DFT results

Crystal & System & Functional & Remark & Core-level Ru 3d5/2 binding-energy shift (relative to the substrate's own line) [eV] \\
\hline
bare RuAl(110) & surface Ru atom (bonded to 6 Al and 4 Ru, and to C and S of the adsorbate; level with the adsorbate-free surface's top heavy atom) beside intact adsorbed COS, coverage 1.00 per nm² & PBEsol ΔSCF on r2SCAN+rVV10 geometries & its lab check passed, but had no case like this; at best metastable, as a reacted form is lower & 0.26 \\